r2SCAN predicts that Pd7SnSb2 in I4/mmm has a lattice parameter a of 4.026 Å and a c of 22.13 Å.

rVV10 predicts that trigonal V2W2S5Se3 in P3m1, #156 has a DOS within ~0.4 eV of EF of 0.247 states/eV per atom, a spin polarisation of the electronic states near the Fermi level of -36.47 %, a GH of 30.10 GPa, a Young's modulus (Voigt–Reuss–Hill average) of 75.65 GPa, an elastic stiffness coefficient c11 of 179.5 GPa and an elastic stiffness coefficient c12 of 46.55 GPa.